Calculated properties

Compound  Theory  Remark  Result
single Cu adatom on a 1.5% biaxially stretched Cu(110) surface  transition-state theory on RPBE with r2SCAN+rVV10's prefactor  not checked against measurements  k$_{hop}$,2 per path, second-easiest direction (T = 25 °C) 1.2e-05 s⁻¹; k$_{hop}$,2 per path, second-easiest direction (T = 100 °C) 0.039 s⁻¹; k$_{hop}$,2 per path, second-easiest direction (T = 250 °C) 380 s⁻¹; k$_{hop}$,2 per path, second-easiest direction (T = 400 °C) 63000 s⁻¹
one adsorbed Rh atom on the bare (110) surface of GaAs  transition-state theory on rev-vdW-DF2 with r2SCAN+rVV10's prefactor  the same calculation in r2SCAN+rVV10 missed its lab check on barriers; it lies within the top layers, so is no ordinary adatom  k$_{hop}$,2 per path, second-easiest direction (T = 25 °C) 3.2e-18 s⁻¹; k$_{hop}$,2 per path, second-easiest direction (T = 100 °C) 3.1e-12 s⁻¹; k$_{hop}$,2 per path, second-easiest direction (T = 250 °C) 2e-05 s⁻¹; k$_{hop}$,2 per path, second-easiest direction (T = 400 °C) 0.12 s⁻¹
one adsorbed H atom on the bare (10$\bar{1}$0) surface of AlN  transition-state theory on rev-vdW-DF2 with r2SCAN+rVV10's prefactor  the same calculation in r2SCAN+rVV10 missed its lab check on barriers; the prefactor is assumed, and may be tenfold off  k$_{hop}$,2 per path, second-easiest direction (T = 25 °C) 2.6e-12 s⁻¹; k$_{hop}$,2 per path, second-easiest direction (T = 100 °C) 2.6e-07 s⁻¹; k$_{hop}$,2 per path, second-easiest direction (T = 250 °C) 0.14 s⁻¹; k$_{hop}$,2 per path, second-easiest direction (T = 400 °C) 220 s⁻¹
single H adatom on bare rutile TiO2(110)  transition-state theory on r2SCAN+rVV10  this method missed its lab check on barriers; may depend on the cell and k-mesh; depends on the slab's thickness; the prefactor is assumed, and may be tenfold off  k$_{hop}$,2 per path, second-easiest direction (T = 25 °C) 2e-27 s⁻¹; k$_{hop}$,2 per path, second-easiest direction (T = 100 °C) 2.2e-19 s⁻¹; k$_{hop}$,2 per path, second-easiest direction (T = 250 °C) 3.4e-10 s⁻¹; k$_{hop}$,2 per path, second-easiest direction (T = 400 °C) 4.5e-05 s⁻¹
C/W(100) (single adatom)  transition-state theory on RPBE with r2SCAN+rVV10's prefactor  the same calculation in r2SCAN+rVV10 missed its lab check on barriers  k$_{hop}$,2 per path, second-easiest direction (T = 25 °C) 1.4e-16 s⁻¹; k$_{hop}$,2 per path, second-easiest direction (T = 100 °C) 8.5e-11 s⁻¹; k$_{hop}$,2 per path, second-easiest direction (T = 250 °C) 0.00034 s⁻¹; k$_{hop}$,2 per path, second-easiest direction (T = 400 °C) 1.5 s⁻¹
one adsorbed Si atom on the bare (10$\bar{1}$0) surface of GaN  transition-state theory on PBEsol with r2SCAN+rVV10's prefactor  the same calculation in r2SCAN+rVV10 missed its lab check on barriers; the adatom is metastable, as it's lower once it enters or rearranges the surface  k$_{hop}$,2 per path, second-easiest direction (T = 25 °C) 6.1e-20 s⁻¹; k$_{hop}$,2 per path, second-easiest direction (T = 100 °C) 1.4e-13 s⁻¹; k$_{hop}$,2 per path, second-easiest direction (T = 250 °C) 2.7e-06 s⁻¹; k$_{hop}$,2 per path, second-easiest direction (T = 400 °C) 0.029 s⁻¹
single Ir atom adsorbed on Ir(110)  transition-state theory on r2SCAN+rVV10 with PBEsol's prefactor  this method missed its lab check on barriers; the program warned about an electronic state; the slab's magnetism may be an artefact  k$_{hop}$,2 per path, second-easiest direction (T = 25 °C) 9.4e-16 s⁻¹; k$_{hop}$,2 per path, second-easiest direction (T = 100 °C) 2.5e-10 s⁻¹; k$_{hop}$,2 per path, second-easiest direction (T = 250 °C) 0.00040 s⁻¹; k$_{hop}$,2 per path, second-easiest direction (T = 400 °C) 1.1 s⁻¹
isolated Ni_ad on H:Si(100)-(2×1) (one Si–H bond per dimer atom)  transition-state theory on r2SCAN+rVV10  this method missed its lab check on barriers; the search for paths was incomplete; the adatom is metastable, as it's lower once it enters or rearranges the surface; it lies within the top layers, so is no ordinary adatom  k$_{hop}$,2 per path, second-easiest direction (T = 25 °C) 1.4e-15 s⁻¹; k$_{hop}$,2 per path, second-easiest direction (T = 100 °C) 5e-10 s⁻¹; k$_{hop}$,2 per path, second-easiest direction (T = 250 °C) 0.0011 s⁻¹; k$_{hop}$,2 per path, second-easiest direction (T = 400 °C) 3.6 s⁻¹
Cu/Ru(10$\bar{1}$0) (single adatom)  transition-state theory on r2SCAN+rVV10 with PBEsol's prefactor  this method missed its lab check on barriers; the slab's magnetism may be an artefact  k$_{hop}$,2 per path, second-easiest direction (T = 25 °C) 0.010 s⁻¹; k$_{hop}$,2 per path, second-easiest direction (T = 100 °C) 8.2 s⁻¹; k$_{hop}$,2 per path, second-easiest direction (T = 250 °C) 17000 s⁻¹; k$_{hop}$,2 per path, second-easiest direction (T = 400 °C) 1.2e+06 s⁻¹
one chlorine atom adsorbed on the bare (001) face of β-phase Mo$_2$N  transition-state theory on RPBE with rev-vdW-DF2's prefactor  the same calculation in r2SCAN+rVV10 missed its lab check on barriers; only a scale, as the barrier is under 3 kT  k$_{hop}$,2 per path, second-easiest direction (T = 400 °C) 1.6e+11 s⁻¹
a single Mo adatom on bare NiSi(010), in the setting Pnma, whose b is the shortest axis  transition-state theory on r2SCAN+rVV10  this method missed its lab check on barriers; probably depends on the cell's size; the thin slab distorts; the surface is metastable, as it has a lower form  k$_{hop}$,2 per path, second-easiest direction (T = 25 °C) 2.2e-33 s⁻¹; k$_{hop}$,2 per path, second-easiest direction (T = 100 °C) 3.6e-24 s⁻¹; k$_{hop}$,2 per path, second-easiest direction (T = 250 °C) 1.2e-13 s⁻¹; k$_{hop}$,2 per path, second-easiest direction (T = 400 °C) 7.8e-08 s⁻¹
Mo/Rh(110) (single adatom)  transition-state theory on RPBE with PBEsol's prefactor  the same calculation in r2SCAN+rVV10 missed its lab check on barriers; the adatom is metastable, as it's lower once it enters or rearranges the surface  k$_{hop}$,2 per path, second-easiest direction (T = 25 °C) 1.1e-16 s⁻¹; k$_{hop}$,2 per path, second-easiest direction (T = 100 °C) 5.2e-11 s⁻¹; k$_{hop}$,2 per path, second-easiest direction (T = 250 °C) 0.00015 s⁻¹; k$_{hop}$,2 per path, second-easiest direction (T = 400 °C) 0.55 s⁻¹
Ru/Ag(110) (single adatom)  transition-state theory on PBEsol with r2SCAN+rVV10's prefactor  the same calculation in r2SCAN+rVV10 missed its lab check on barriers; the adatom is metastable, as it's lower once it enters or rearranges the surface  k$_{hop}$,2 per path, second-easiest direction (T = 25 °C) 8.6e-21 s⁻¹; k$_{hop}$,2 per path, second-easiest direction (T = 100 °C) 3.2e-14 s⁻¹; k$_{hop}$,2 per path, second-easiest direction (T = 250 °C) 9.7e-07 s⁻¹; k$_{hop}$,2 per path, second-easiest direction (T = 400 °C) 0.014 s⁻¹
a single Mo adatom on bare NiAl(110)  transition-state theory on rev-vdW-DF2 with r2SCAN+rVV10's prefactor  the same calculation in r2SCAN+rVV10 missed its lab check on barriers; functionals disagree on its spin  k$_{hop}$,2 per path, second-easiest direction (T = 25 °C) 0.021 s⁻¹; k$_{hop}$,2 per path, second-easiest direction (T = 100 °C) 13 s⁻¹; k$_{hop}$,2 per path, second-easiest direction (T = 250 °C) 20000 s⁻¹; k$_{hop}$,2 per path, second-easiest direction (T = 400 °C) 1.1e+06 s⁻¹
one adsorbed P atom on the bare (110) surface of InP  transition-state theory on rev-vdW-DF2 with r2SCAN+rVV10's prefactor  the same calculation in r2SCAN+rVV10 missed its lab check on barriers  k$_{hop}$,2 per path, second-easiest direction (T = 25 °C) 0.026 s⁻¹; k$_{hop}$,2 per path, second-easiest direction (T = 100 °C) 22 s⁻¹; k$_{hop}$,2 per path, second-easiest direction (T = 250 °C) 50000 s⁻¹; k$_{hop}$,2 per path, second-easiest direction (T = 400 °C) 3.6e+06 s⁻¹
a single Au adatom on bare tetragonal W2N(001), of the β-Mo2N type  transition-state theory on rev-vdW-DF2  the same calculation in r2SCAN+rVV10 missed its lab check on barriers; the surface is metastable, as it has a lower form  k$_{hop}$,2 per path, second-easiest direction (T = 25 °C) 0.0073 s⁻¹; k$_{hop}$,2 per path, second-easiest direction (T = 100 °C) 6.2 s⁻¹; k$_{hop}$,2 per path, second-easiest direction (T = 250 °C) 13000 s⁻¹; k$_{hop}$,2 per path, second-easiest direction (T = 400 °C) 950000 s⁻¹
single Ir adatom on Mo(110)-(2×1)-O with 0.5 ML of O in threefold hollow sites  transition-state theory on rev-vdW-DF2 with r2SCAN+rVV10's prefactor  the same calculation in r2SCAN+rVV10 missed its lab check on barriers; the adatom is metastable, as it's lower once it enters or rearranges the surface; the prefactor is assumed, and may be tenfold off  k$_{hop}$,2 per path, second-easiest direction (T = 25 °C) 2.8e-15 s⁻¹; k$_{hop}$,2 per path, second-easiest direction (T = 100 °C) 7e-10 s⁻¹; k$_{hop}$,2 per path, second-easiest direction (T = 250 °C) 0.0010 s⁻¹; k$_{hop}$,2 per path, second-easiest direction (T = 400 °C) 2.6 s⁻¹
one adsorbed Rh atom on the bare (110) surface of InAs  transition-state theory on rev-vdW-DF2 with r2SCAN+rVV10's prefactor  the same calculation in r2SCAN+rVV10 missed its lab check on barriers; the adatom is metastable, as it's lower once it enters or rearranges the surface; it lies within the top layers, so is no ordinary adatom  k$_{hop}$,2 per path, second-easiest direction (T = 25 °C) 1.4e-14 s⁻¹; k$_{hop}$,2 per path, second-easiest direction (T = 100 °C) 2.4e-09 s⁻¹; k$_{hop}$,2 per path, second-easiest direction (T = 250 °C) 0.0023 s⁻¹; k$_{hop}$,2 per path, second-easiest direction (T = 400 °C) 4.6 s⁻¹
single Si adatom on bare C54-TiSi2(001)  transition-state theory on r2SCAN+rVV10  this method missed its lab check on barriers; the thin slab distorts; the surface is metastable, as it has a lower form  k$_{hop}$,2 per path, second-easiest direction (T = 25 °C) 2.2e-09 s⁻¹; k$_{hop}$,2 per path, second-easiest direction (T = 100 °C) 4.4e-05 s⁻¹; k$_{hop}$,2 per path, second-easiest direction (T = 250 °C) 3.6 s⁻¹; k$_{hop}$,2 per path, second-easiest direction (T = 400 °C) 1900 s⁻¹
a single Cu adatom on Pd(110)  transition-state theory on RPBE with PBEsol's prefactor  the same calculation in r2SCAN+rVV10 missed its lab check on barriers; the slab's magnetism may be an artefact  k$_{hop}$,2 per path, second-easiest direction (T = 25 °C) 3.8e-06 s⁻¹; k$_{hop}$,2 per path, second-easiest direction (T = 100 °C) 0.016 s⁻¹; k$_{hop}$,2 per path, second-easiest direction (T = 250 °C) 210 s⁻¹; k$_{hop}$,2 per path, second-easiest direction (T = 400 °C) 39000 s⁻¹
single Ge adatom on bare Ge(100), with buckled dimers (p(2×2))  transition-state theory on rev-vdW-DF2  the same calculation in r2SCAN+rVV10 missed its lab check on barriers; the prefactor is assumed, and may be tenfold off  k$_{hop}$,2 per path, second-easiest direction (T = 25 °C) 0.12 s⁻¹; k$_{hop}$,2 per path, second-easiest direction (T = 100 °C) 87 s⁻¹; k$_{hop}$,2 per path, second-easiest direction (T = 250 °C) 170000 s⁻¹; k$_{hop}$,2 per path, second-easiest direction (T = 400 °C) 1.2e+07 s⁻¹